Calculated properties

DFT (PBEsol) run on hexagonal BaPtZn [P-6m2, #187] finished: resistivity times mean free path, ρλ (mean over directions) = 24.27 10⁻¹⁶ Ω m², resistivity times mean free path, ρλ (in the basal plane) = 21.06 10⁻¹⁶ Ω m², resistivity times mean free path, ρλ (along c) = 34.94 10⁻¹⁶ Ω m², Poisson's ratio (Hill average) = 0.349, longitudinal speed of sound in a polycrystal = 3.148 km/s, transverse speed of sound in a polycrystal = 1.518 km/s
DFT (PBEsol) run on tetragonal MoPtNi2 [I-4m2, #119] finished: resistivity times mean free path, ρλ (mean over directions) = 9.809 10⁻¹⁶ Ω m², resistivity times mean free path, ρλ (in the basal plane) = 7.788 10⁻¹⁶ Ω m², resistivity times mean free path, ρλ (along c) = 20.38 10⁻¹⁶ Ω m², Poisson's ratio (Hill average) = 0.326, longitudinal speed of sound in a polycrystal = 5.606 km/s, transverse speed of sound in a polycrystal = 2.849 km/s
DFT (PBEsol) run on W2RuNi [P4/mmm] finished: resistivity times mean free path, ρλ (mean over directions) = 8.494 10⁻¹⁶ Ω m², resistivity times mean free path, ρλ (in the basal plane) = 8.181 10⁻¹⁶ Ω m², resistivity times mean free path, ρλ (along c) = 9.198 10⁻¹⁶ Ω m², Poisson's ratio (Hill average) = 0.307
DFT (PBEsol) run on tetragonal ZrMoRu [I4mm, #107] finished: resistivity times mean free path, ρλ (mean over directions) = 11.23 10⁻¹⁶ Ω m², resistivity times mean free path, ρλ (in the basal plane) = 9.644 10⁻¹⁶ Ω m², resistivity times mean free path, ρλ (along c) = 16.74 10⁻¹⁶ Ω m², Poisson's ratio (Hill average) = 0.366, longitudinal speed of sound in a polycrystal = 5.512 km/s, transverse speed of sound in a polycrystal = 2.537 km/s
DFT (PBEsol) run on NiNbAl2 [P4/mmm] finished: resistivity times mean free path, ρλ (mean over directions) = 11.39 10⁻¹⁶ Ω m², resistivity times mean free path, ρλ (in the basal plane) = 11.84 10⁻¹⁶ Ω m², resistivity times mean free path, ρλ (along c) = 10.59 10⁻¹⁶ Ω m², Poisson's ratio (Hill average) = 0.266, longitudinal speed of sound in a polycrystal = 6.806 km/s, transverse speed of sound in a polycrystal = 3.845 km/s
DFT (PBEsol) run on tetragonal MgCuAl [I4mm, #107] finished: resistivity times mean free path, ρλ (mean over directions) = 9.138 10⁻¹⁶ Ω m², resistivity times mean free path, ρλ (in the basal plane) = 9.510 10⁻¹⁶ Ω m², resistivity times mean free path, ρλ (along c) = 8.476 10⁻¹⁶ Ω m², Poisson's ratio (Hill average) = 0.325, longitudinal speed of sound in a polycrystal = 5.363 km/s, transverse speed of sound in a polycrystal = 2.730 km/s
DFT (PBEsol) run on rhombohedral BaNiSi2 [R3m, #160] finished: resistivity times mean free path, ρλ (mean over directions) = 20.57 10⁻¹⁶ Ω m², resistivity times mean free path, ρλ (in the basal plane) = 16.98 10⁻¹⁶ Ω m², resistivity times mean free path, ρλ (along c) = 35.70 10⁻¹⁶ Ω m², Poisson's ratio (Hill average) = 0.289, longitudinal speed of sound in a polycrystal = 5.060 km/s, transverse speed of sound in a polycrystal = 2.757 km/s
DFT (PBEsol) run on tetragonal NiSiP2 [P-4m2, #115] finished: resistivity times mean free path, ρλ (mean over directions) = 14.57 10⁻¹⁶ Ω m², resistivity times mean free path, ρλ (in the basal plane) = 13.26 10⁻¹⁶ Ω m², resistivity times mean free path, ρλ (along c) = 18.16 10⁻¹⁶ Ω m², Poisson's ratio (Hill average) = 0.345, longitudinal speed of sound in a polycrystal = 6.796 km/s, transverse speed of sound in a polycrystal = 3.304 km/s
DFT (PBEsol) run on TiCu2Pt [P4mm] finished: resistivity times mean free path, ρλ (mean over directions) = 9.525 10⁻¹⁶ Ω m², resistivity times mean free path, ρλ (in the basal plane) = 8.318 10⁻¹⁶ Ω m², resistivity times mean free path, ρλ (along c) = 13.42 10⁻¹⁶ Ω m², Poisson's ratio (Hill average) = 0.351, longitudinal speed of sound in a polycrystal = 4.760 km/s, transverse speed of sound in a polycrystal = 2.283 km/s
DFT (PBEsol) run on tetragonal CdZrNi2 [P4/mmm, #123] finished: resistivity times mean free path, ρλ (mean over directions) = 9.928 10⁻¹⁶ Ω m², resistivity times mean free path, ρλ (in the basal plane) = 10.60 10⁻¹⁶ Ω m², resistivity times mean free path, ρλ (along c) = 8.810 10⁻¹⁶ Ω m², Poisson's ratio (Hill average) = 0.338, longitudinal speed of sound in a polycrystal = 4.660 km/s, transverse speed of sound in a polycrystal = 2.303 km/s
DFT (PBEsol) run on tetragonal CuGaAl [P4/nmm, #129] finished: resistivity times mean free path, ρλ (mean over directions) = 9.279 10⁻¹⁶ Ω m², resistivity times mean free path, ρλ (in the basal plane) = 8.964 10⁻¹⁶ Ω m², resistivity times mean free path, ρλ (along c) = 9.981 10⁻¹⁶ Ω m², energy relative to the F-43m structure = 9.77 meV/atom, Poisson's ratio (Hill average) = 0.284, longitudinal speed of sound in a polycrystal = 5.390 km/s
DFT (PBEsol) run on rhombohedral CaLuSe2 [R-3m, #166] finished: resistivity times mean free path, ρλ (mean over directions) = 17.26 10⁻¹⁶ Ω m², resistivity times mean free path, ρλ (in the basal plane) = 15.20 10⁻¹⁶ Ω m², resistivity times mean free path, ρλ (along c) = 23.69 10⁻¹⁶ Ω m², Poisson's ratio (Hill average) = 0.243, longitudinal speed of sound in a polycrystal = 4.361 km/s, transverse speed of sound in a polycrystal = 2.541 km/s
DFT (PBEsol) run on tetragonal Sr2PdAg [P4/mmm, #123] finished: resistivity times mean free path, ρλ (mean over directions) = 16.02 10⁻¹⁶ Ω m², resistivity times mean free path, ρλ (in the basal plane) = 15.26 10⁻¹⁶ Ω m², resistivity times mean free path, ρλ (along c) = 17.80 10⁻¹⁶ Ω m², Poisson's ratio (Hill average) = 0.295, longitudinal speed of sound in a polycrystal = 3.237 km/s, transverse speed of sound in a polycrystal = 1.746 km/s
DFT (PBEsol) run on WZn2Ga [P4/mmm] finished: resistivity times mean free path, ρλ (mean over directions) = 10.89 10⁻¹⁶ Ω m², resistivity times mean free path, ρλ (in the basal plane) = 9.865 10⁻¹⁶ Ω m², resistivity times mean free path, ρλ (along c) = 13.74 10⁻¹⁶ Ω m², Poisson's ratio (Hill average) = 0.347
DFT (PBEsol) run on tetragonal ScRuPtSn [I-4m2, #119] finished: resistivity times mean free path, ρλ (mean over directions) = 15.74 10⁻¹⁶ Ω m², resistivity times mean free path, ρλ (in the basal plane) = 64.21 10⁻¹⁶ Ω m², resistivity times mean free path, ρλ (along c) = 6.273 10⁻¹⁶ Ω m², Poisson's ratio (Hill average) = 0.298, longitudinal speed of sound in a polycrystal = 5.028 km/s, transverse speed of sound in a polycrystal = 2.697 km/s
DFT (PBEsol) run on tetragonal Au2CuAl [P4/mmm, #123] finished: resistivity times mean free path, ρλ (mean over directions) = 8.793 10⁻¹⁶ Ω m², resistivity times mean free path, ρλ (in the basal plane) = 8.530 10⁻¹⁶ Ω m², resistivity times mean free path, ρλ (along c) = 9.370 10⁻¹⁶ Ω m², Poisson's ratio (Hill average) = 0.412, longitudinal speed of sound in a polycrystal = 3.831 km/s, transverse speed of sound in a polycrystal = 1.481 km/s